First-principles data

Crystal  Space group  Method  N(E_F) [per eV per atom]
cubic MoCrFe4  No. 216  r2SCAN  0.56
trigonal Ba6Rh2Ag  No. 162  r2SCAN  0.64
tetragonal Sr2InBi4  No. 139  r2SCAN+rVV10  0.37
tetragonal Sc4ZrNi5  No. 123  r2SCAN  0.73
Y2AgAu  Fm-3m  r2SCAN  0.55
tetragonal CoRuAl2  No. 123  r2SCAN  0.40
Sr2ZrPd3As4  P-4m2  r2SCAN  0.35
TaNb2MoCo2  Fmm2  r2SCAN  0.83
CoGe3  Cmce  r2SCAN  0.39
monoclinic Zr8Co2Rh  No. 12  r2SCAN  0.65
orthorhombic Sc5TiRu6  No. 65  r2SCAN  0.71
orthorhombic Pd3Ag2Al  No. 65  r2SCAN  0.23